GGA-PBEsol gives Sc₆B₂TlSn in No. 225 a volumetric mass density of 5.184 g cm⁻³, an avg. NN distance rNN of 2.500 Å, a lattice constant a of 9.234 Å, an average nearest-neighbor distance around Sn (CN = 12) of 3.265 Å and an average nearest-neighbor distance around Tl (CN = 12) of 3.265 Å.